Calculated properties

diffusive transport of scandium in the bulk of aluminum / r2SCAN meta-GGA (remark: this method missed its lab check) / Em(Sc_Al–V_Al) 1.00 eV